First-principles data

DFT (r2SCAN) gives an O atom (bonded to 4 In; 2.59 Å from the defect) at interstitial H (charge -1; as H on metal; nearest metals In at 1.9 Å, In at 2.0 Å, Ga at 2.7 Å, In at 3.2 Å and In at 3.2 Å) in amorphous In-Ga-O with In:Ga = 3:1 (remark: not checked against measurements; a learned potential made the glass; usually not the lowest form at this charge; includes a lasting rearrangement of the glass; without the cell's charged background, about 0.2 eV higher per unit of positive charge; with the core hole its sign may differ) an initial-state O 1s binding-energy shift (relative to its element's mean in the defect-free film) of 0.14 eV and an initial-state O 1s binding-energy shift (relative to the same atom without the defect) of 0.10 eV.
hybrid DFT (HSE06) predicts that a Ta_Ga center in AlGa3P4 [P-43m] (atomically ordered alloy) (remark: spin-orbit coupling matters here, and is left out; less sure for a partly filled d or f shell) has a transition level above valence band (+2/+1) of 0.39 eV, a transition level below conduction band (+2/+1) of 1.90 eV, a transition level above valence band (+1/0) of 1.01 eV and a transition level below conduction band (+1/0) of 1.28 eV.
DFT (r2SCAN) predicts that a Zn atom (bonded to 4 O; 2.90 Å from the defect) at an O vacancy with one H 2.2 Å away (charge -1; as H on metal; the missing O was bonded to 4 Zn; the metals nearest to the vacant site are Zn at 1.6 Å, Zn at 1.6 Å, Zn at 1.9 Å, Zn at 2.3 Å and Zn at 3.4 Å) in amorphous In-Zn-O with In:Zn = 1:5 (remark: not checked against measurements; a learned potential made the glass; it may ionize in a larger cell; metals trap two of the electrons, and in HSE06 such forms are almost never as stable as charge +1; without the cell's charged background, about 0.2 eV higher per unit of positive charge; with the core hole its sign may differ) has an initial-state Zn 1s binding-energy shift (relative to its element's mean in the defect-free film) of 0.13 eV and an initial-state Zn 1s binding-energy shift (relative to the same atom without the defect) of -0.01 eV.
PBEsol on r2SCAN geometries predicts that Sn migration by the vacancy mechanism in IrO2 [P42/mnm] (on Ir's site, paired with a vacancy of Ir) (remark: not checked against measurements; a structure wasn't relaxed in its final electronic state; activation energies built on it missed their lab check) has a migration barrier (in all three dimensions) of 4.71 eV and a top of the highest hop in which the guest moves (above the lowest guest-vacancy pair) of 3.10 eV.
HISS gives an Os_Ti center in rutile titania [P42/mnm] (net magnetization 0 μB (q = +4), 1 μB (q = +3)) (remark: an unsure charge correction; depends on the cell's size) a mass-weighted displacement ΔQ between the charge states (+4/+3) of 2.61 amu^½ Å and a largest displacement of an atom between the charge states (+4/+3) of 0.11 Å.
DD-PBE0 on HSE06 geometries predicts that Zn_Al–Cl_O in corundum (aluminum oxide) (charge +1, spin 1/2, about C1 symmetry, nucleus: O with 3 Al at 1.82 to 1.92 Å, 2.68 Å from the atom with the most spin) has an isotropic ¹⁷O hyperfine coupling a of -4.35 MHz, an axial ¹⁷O hyperfine coupling b (A∥ = a + 2b) of -4.18 MHz, a quadrupole coupling eQVzz/h of ¹⁷O of 3.19 MHz and a net spin on the atom (in its Voronoi cell) of 0.021 electrons.
rev-vdW-DF2 gives the band of the bend of OH bonded to Hf (the lower in wavenumber of 2 such; one mode per cell) at the reacting site after the step O-Hf(C5H5)(OH)2* + H2O → O-Hf(OH)3* + CpH (earlier: HfCp(NMe2)3 binds at O-H and loses NMe2 as HNMe2, then H2O replaces the grafted group's NMe2 with OH, releasing HNMe2 (twice)) on OH-terminated α-cristobalite SiO2(101) with 4.9 single Si-OH groups per nm² (cell area 1.6 nm²) (remark: such values missed their lab check in r2SCAN+rVV10; the product may have lower forms) a harmonic wavenumber of 535 cm-1.
r2SCAN with HSE06 band edges gives an Ag_i center in alpha-niobium dioxide (dopant-favourable growth limit, μ_Ag − μ_Ag(elemental) = 0 eV) (remark: a lower state may be missing; not checked against measurements) a formation energy with Fermi level at valence band top (charge +1) of 4.03 eV and a formation energy with Fermi level in mid gap of 4.78 eV.
hybrid DFT (HSE06) gives Na_Ca–La_Ca in calcium fluoride [Fm-3m] (lowest formation energy configuration for each q) (remark: the supercell may bias an open shell's anisotropy; not checked against measurements) a slope of the formation energy with tensile biaxial strain in the (001) plane (charge -1, Fermi level at the valence band top, minimum over orientations) of -148 meV/%, a slope of the formation energy with tensile biaxial strain in the (001) plane (charge -1, Fermi level at the valence band top, maximum over orientations) of -116 meV/%, a slope of the formation energy with tensile strain under uniaxial stress along [110] (charge -1, Fermi level at the valence band top, minimum over orientations) of -45 meV/% and a slope of the formation energy with tensile strain under uniaxial stress along [110] (charge -1, Fermi level at the valence band top, maximum over orientations) of -26 meV/%.
hybrid DFT (HSE06) predicts that an O vacancy plus N close to the interface between orthorhombic-phase HfO2(100) and amorphous SiO2 (d = 0.3 Å from interface 1, in the o-HfO2 region) (remark: one site in one model; not checked against measurements) has a passivation reaction energy (negative if exothermic) exchanging atoms with N2 molecules (Fermi level at mid-gap of orthorhombic HfO2) of 0.49 eV and a passivation reaction energy (negative if exothermic) from NH3, releasing 3/2 H2 (Fermi level at mid-gap of orthorhombic HfO2) of 1.60 eV.
detailed balance with unit sticking on optB88-vdW//rev-vdW-DF2 gives CH3CH2CH2CH3 on Al/Ru-terminated RuAl(110) (remark: the same calculation in rev-vdW-DF2 missed its lab check on binding energies) a log10 of the desorption rate constant in s⁻¹ (200 °C) of 8.4, a log10 of the desorption rate constant in s⁻¹ (300 °C) of 9.6 and a log10 of the desorption rate constant in s⁻¹ (400 °C) of 10.5.
binary-encounter-Bethe (BEB) theory on G0W0 levels//ωB97X-D3(BJ) gives gaseous MoPhCl5 (name: pentachloro(phenyl)molybdenum) (remark: not checked against measurements) an electron-impact ionization rate coefficient (Maxwellian electrons, kT = 2 eV) of 9.9e-16 m³/s, an electron-impact ionization rate coefficient (Maxwellian electrons, kT = 3 eV) of 8.2e-15 m³/s, an electron-impact ionization rate coefficient (Maxwellian electrons, kT = 5 eV) of 5.3e-14 m³/s and an electron-impact ionization rate coefficient (Maxwellian electrons, kT = 10 eV) of 2.7e-13 m³/s.
PBEsol on r2SCAN geometries predicts that migration of the Ir interstitial in titanium monosilicide [Pnma] (lattice constants b < c < a) (remark: not checked against measurements) has a migration barrier (along [010]) of 1.63 eV, a migration barrier (in all three dimensions) of 1.66 eV and a solution energy at the highest saddle (against bulk Ir) of 4.82 eV.
hybrid DFT (HSE06) predicts that V_O–Ca_Hf in monoclinic hafnia (O site surrounded by 3 Hf atoms averaging 2.08 Å away, m_tot(q = +2) = 0 μB, m_tot(q = +1) = 1 μB, q = +1 not in its ground-state configuration) (remark: one charge is never the lowest (negative U); the host also self-traps holes; such energies were too low in their lab check) has a vertical emission energy if radiative (hole capture at charge +1) of 2.72 eV and a vertical photoionization energy (hole release from charge +2) of 5.04 eV.
harmonic transition-state theory on RPBE//rev-vdW-DF2 gives cyclo[C(CH3)(O)CHCCHCH](ads) + O(ads) → cyclo[C(CH3)(O)CHCCCH](ads) + OH(ads) on Rh(100) a log10 of the forward rate constant in s⁻¹ (200 °C, per site at unit coverages) of 0.9, a log10 of the forward rate constant in s⁻¹ (300 °C, per site at unit coverages) of 3.0, a log10 of the forward rate constant in s⁻¹ (400 °C, per site at unit coverages) of 4.4 and a log10 of the backward rate constant in s⁻¹ (300 °C, per site at unit coverages) of 3.2.
transition-state theory on r2SCAN+rVV10 gives the etch step *GaCl2 + HCl(g) → *GaCl2-Cl + H (on 1 P), where Cl is shared with Ga (HCl splitting its H-Cl bond; once the site has reacted with 2 HCl) on clean GaP(110) (1.25 nm² surface cell) (remark: not checked against measurements) a log10 of the rate of crossing the barrier in s⁻¹ (from the gas at 1 Torr, per free site, 600 °C) of 4.5, a log10 of the rate constant of crossing the barrier in s⁻¹ (from an intermediate, 25 °C) of -8.9, a log10 of the rate constant of crossing the barrier in s⁻¹ (from an intermediate, 250 °C) of 0.4 and a log10 of the rate constant of crossing the barrier in s⁻¹ (from an intermediate, 600 °C) of 5.4.
r2SCAN with HSE06 band edges predicts that interstitial Fe in wurtzite BeO [P63mc] (remark: a lower state may be missing; less sure for a partly filled d or f shell; an unsure finite-size correction; the host's gap may be too narrow; the guest may have taken a host atom's site) has a transition level above valence band (+3/+2) of 1.92 eV and a transition level below conduction band (+3/+2) of 7.65 eV.
RPBE on rescaled r2SCAN geometries gives cleavage through a sheet of Al on Ir sites in the (111) plane of Ir [Fm-3m] (3.91 Al per nm² or 1 per 4 primitive cells of the plane, neutral cell, cut between atomic planes 2.22 Å apart) (remark: not checked against measurements) a change in the rigid work of separation per Al atom (from the pure crystal's) of 0.04 eV, a peak traction (in rigid separation, estimated at r2SCAN's peak opening) of 36.1 GPa and a relative change in the peak traction (from the pure crystal's, estimated at r2SCAN's peak opening) of -3.2 %.
RPBE on r2SCAN geometries gives vacancy-mediated migration of Pd in rhodium silicide [Pnma] (Rh sublattice, paired with V_Rh, lattice parameters b < a < c) (remark: not checked against measurements; an upper bound; activation energies built on it missed their lab check) a migration barrier (along [010]) of 2.72 eV, a upper bound on the migration barrier (within the (001) plane) of 2.76 eV, a upper bound on the migration barrier (in all three dimensions) of 3.26 eV and a top of the highest hop in which the guest moves (above the lowest guest-vacancy pair) of 2.31 eV.
B2GP-PLYP-D3(BJ)//ωB97X-D3(BJ) predicts that gaseous BPhCl2 (name: dichloro(phenyl)borane) (remark: not checked against measurements) has a vertical ionization energy of 9.57 eV, an adiabatic ionization energy of 9.31 eV, a vertical electron affinity of 0.38 eV, an adiabatic electron affinity of 0.60 eV and an anion vertical detachment energy of 0.72 eV.
LAK on r2SCAN geometries gives a Ga atom (neighbours O at 1.84, 1.84, 1.85 and 1.87 Å; nearest metal Ga at 3.06 Å; 4.77 Å from the defect) at an O vacancy with one H 3.1 Å away (charge 0; as a hydroxyl; the missing O was bonded to 1 In and 2 Ga; the metals nearest to the vacant site are Ga at 1.5 Å, Ga at 1.5 Å, Ga at 3.0 Å, In at 3.0 Å and In at 3.4 Å) in amorphous In-Ga-O with In:Ga = 1:5 (remark: a learned potential made the glass; this form is never the stable one in HSE06) a net s spin on the atom (in its PAW sphere) of 0.007 electrons, a net p spin on the atom (in its PAW sphere) of 0.003 electrons and a net d spin on the atom (in its PAW sphere) of 0.001 electrons.
HSE06 on r2SCAN geometries predicts that a Zn atom (bonded to 4 O and 1 H; to 5 O without the defect; 1.69 Å from the defect) at an O vacancy holding one H (charge -1; as H on metal; the missing O was bonded to 1 Ga and 2 Zn; nearest metals Ga at 1.6 Å, Zn at 1.7 Å, Zn at 2.3 Å, Zn at 3.1 Å and Zn at 3.2 Å) in amorphous InGaZnO_x (In/Ga/Zn molar ratio 1/1/4) (remark: such values missed their lab check; a learned potential made the glass; metals trap two of the electrons, and in HSE06 such forms are almost never as stable as charge +1) has a quadrupole coupling C_Q of ⁶⁷Zn of -27.9 MHz.
B3LYP-D4/C-PCM with no outer waters predicts that the uncharged aqueous species [Ru(NO3)(OH)3(H2O)2] (octahedral, triplet, ligand bound by 1 O; ligand, in any protonation state: nitrate) has a bond length from Ru to the ligand's O of 2.113 Å, a shortest bond length from Ru to hydroxide of 1.887 Å, a longest bond length from Ru to hydroxide of 1.923 Å, a shortest bond length from Ru to water of 2.129 Å and a longest bond length from Ru to water of 2.151 Å.
PBEsol ΔSCF on r2SCAN+rVV10 geometries predicts that a surface Y atom (bonded to 5 O; 1.6 Å below the adsorbate-free surface's top heavy atom; one of 2 alike) beside the adsorbed product of the step O-H* + AlMe3 → O-AlMe2* + CH4 on hydroxylated (111)-oriented slab of bixbyite Y2O3 with 3.1 bridged OH groups per nm² (θ = 0.52 nm⁻²) (remark: its lab check passed, but had no case like this; the product may have lower forms; less sure for a transition metal in a compound) has a core-level Y 3d5/2 binding-energy shift (relative to the substrate's own line) of 0.20 eV.
ωB97M-V/SMD//B3LYP-D4 gives the reaction of aqueous OH⁻ and N(CH3)4⁺ with Si(SiH3)2F-H that breaks its Si-H bond (a cluster representing silicon) (3 extra explicit H2O, [preassociated etchant] = 1 M, associative mechanism) (remark: this method missed its lab check) a Gibbs energy of the intermediate relative to the separated reactants (adduct, 25 °C) of -27.6 kJ/mol, a Gibbs energy of the second transition state relative to the separated reactants (Si-H breaks and 2 H transfers, 25 °C) of 25.5 kJ/mol and a Gibbs energy of the product complex relative to the separated reactants (25 °C) of -99.2 kJ/mol.
DFT (r2SCAN) gives C-doped AlAs (F-43m, 6.8×10²⁰ cm⁻³, 3.12% of As sites substituted) (neutral dopants on a regular lattice, r2SCAN cell of the dopant-free crystal) (remark: not checked against measurements) a mean linear lattice strain if the cell were freed of -0.644 %, a linear lattice strain per dopant density of -9.44 Å³ and a calculated change in the band gap from the dopants' lattice strain alone of -0.029 eV.
rev-vdW-DF2 on r2SCAN+rVV10 geometries predicts that the reaction Hf-O + HBr → Hf-Br + H-O of one molecule with one Hf-O bond in amorphous Hf2Si2O5N2 (lowest found in a search over such bonds) (remark: the same calculation in r2SCAN+rVV10 missed its lab check on reaction energies; a learned potential made the glass; the search is unsure in glasses with a metal; the attacked bond doesn't fully break) has a reaction energy (from the free gas and the empty glass, negative if favourable) of -1.11 eV.
RPBE//rev-vdW-DF2 predicts that the reaction Hf(HN(CH3)2)(N(CH3)2)2Cp(NH)* → Hf(N(CH3)2)2Cp(NH)* + HN(CH3)2* on Hf/N-terminated HfN(100) (remark: the barrier may be far too high, as the path may not begin at the reactant's lowest pose; no saddle, as the path falls straight to the products) has an energy of the proposed path's top above the adsorbed reactant of 0.84 eV.
harmonic transition-state theory on RPBE//rev-vdW-DF2 predicts that the fragmentation of surface-bound Ni(CH2CHCH2)2 into Ni(CH2CHCH2) and CH2CHCH2 adsorbates on Si-terminated NiSi2(111) after preadsorption of 7.8 × 10¹⁴ Cl atoms/cm² (surface cell area 1.15 nm²) (remark: the surface itself rearranges; the layer rearranges into a higher form than its reference, and a lower one may exist; may be too fast, as any rise to the separated fragments isn't counted) has a log10 of the reaction probability per collision from the gas (300 °C, if the layer doesn't block it) of -25.7.
DLPNO-CCSD(T)/CBS//B3LYP-D4 plus ωB97M-V/SMD solvation gives the aqueous cleavage of the Si-Si bond of Si(SiH3)(OH)2-SiH3 (a cluster model of silicon) by HF2⁻ (2 further explicit waters, etchant at 1 mol/L, associative path) (remark: this method missed its lab check) a Gibbs energy of the reactant complex relative to the separated reactants (25 °C) of 10.9 kJ/mol, a Gibbs energy of the first transition state relative to the separated reactants (Si-F forms and 2 H transfers, 25 °C) of 54.0 kJ/mol, a Gibbs energy of the first intermediate relative to the separated reactants (adduct, 25 °C) of 32.9 kJ/mol, a Gibbs energy of the second transition state relative to the separated reactants (Si-Si breaks, 25 °C) of 59.4 kJ/mol, a Gibbs energy of the second intermediate relative to the separated reactants (with the bond broken and a new group on the center, 25 °C) of 38.8 kJ/mol and a Gibbs energy of the product complex relative to the separated reactants (25 °C) of -109.1 kJ/mol.
HSE06 ΔSCF on r2SCAN+rVV10 geometries gives a C atom (in C11H19O2; bonded to O and 2 C; one of 2 alike) of reacted 2,2,6,6-tetramethyl-3,5-heptanedione (enol) (split into C11H19O2 (on Zr) and H (on O)) on OH-terminated m-ZrO2(-111) (4.5 bridging OH nm⁻²) (θ = 0.56 nm⁻²) (remark: not checked against measurements; other products may be lower; less sure, as electrons probably drifted into a level that the hole pulls down) a core-level C 1s binding-energy shift (relative to C bonded to O and 2 C in gaseous Hthd, a mean over 2 such atoms) of -0.76 eV.
BEEF-vdW on rev-vdW-DF2 geometries gives an ordered monolayer of the carboxylic acid C7HF5O2 (R-COOH → RCOO* + ½ H2, R = pentafluorophenyl) on clean Al(111) (coverage 3.63 molecules nm⁻², 2 per surface cell) (remark: this kind of calculation missed its lab check; such changes were mostly too negative; a thicker slab binds a little more weakly) a change in work function on coating of 0.21 eV.